{"compound": "gaseous PbI2", "system": "name: lead diiodide", "method": "ωB97X-D3(BJ)", "zero point energy (ZPE) [eV]": 0.026}